formula; symmetry; method; volume [Å³/atom]
CuNiO2; C2/m, No. 12; r²SCAN+U; 9.6
Fe2Zn; P-3m1; DFT-r2SCAN; 12.1